First-principles data

formula, case, theory, remark, result
D022 Al3Ti(112) with one adsorbed O atom per cell, in-plane cell area 110 Å², DFT-r2SCAN, not checked against measurements, fraction of reflected electrons that keep their in-plane wavevector 0.67; fraction of electrons reflected into another band 0.28
pair of neutral N and Ca atoms in vacuum, "most stable electronic state found, E = 0 for the dissociated atoms", scalar-relativistic Hartree-Fock, not checked against measurements, interaction energy (1.5 Å apart) 4.642 eV; interaction energy (1.6 Å apart) 3.400 eV; interaction energy (1.8 Å apart) 1.062 eV